compound	system	method	remark	result
beta-CuSe	r2SCAN structure, axes a < b < c	PBEsol	-	ballistic conductance per area (across the (001) plane) 0.134 ×10¹⁵ S/m²; ballistic conductance per area (across the (100) plane) 0.400 ×10¹⁵ S/m²; ballistic conductance per area (across the (010) plane) 0.367 ×10¹⁵ S/m²; ballistic conductance per area (across the (110) plane) 0.384 ×10¹⁵ S/m²; ballistic conductance per area (across the (101) plane) 0.391 ×10¹⁵ S/m²; ballistic conductance per area (across the (011) plane) 0.342 ×10¹⁵ S/m²
protonolysis reaction MoO2I2(g) + CH3OH(g) → MoO2(CH3O)I(g) + HI(g)	-	CCSD(T)//ωB97X-D3(BJ)	the same calculation in ωB97M-V missed its lab check on activation energies; its basis overbinds saddles with such heavy atoms, so the barrier is probably too low	activation enthalpy at 298 K (from separated reactants, singlet path) 41.1 kJ/mol
Si	Br diffusing interstitially, path: the lowest for long-range travel, charge +1	HSE06	a change of spin could lower the barrier; a rival form or path lies close; the same calculation in r2SCAN missed its lab check	migration volume (positive if pressure raises the barrier) 3.2 Å³; slope of the migration barrier with tensile biaxial strain in the (001) plane (minimum over orientations) -75 meV/%; slope of the migration barrier with tensile biaxial strain in the (001) plane (maximum over orientations) 76 meV/%; slope of the migration barrier with tensile strain under uniaxial stress along [110] (minimum over orientations) -35 meV/%; slope of the migration barrier with tensile strain under uniaxial stress along [110] (maximum over orientations) 73 meV/%
gas-phase ion-pair formation e⁻ + MoO2Cl(OiPr) → MoO2(OiPr)⁺ + Cl⁻ + e⁻	-	r2SCAN-D4//ωB97X-D3(BJ)	not checked against measurements	thermochemical threshold energy at 0 K 9.14 eV